DFT results

SnGeSSe [Pmmn]; optB88-vdW; E_form: -0.43 eV per atom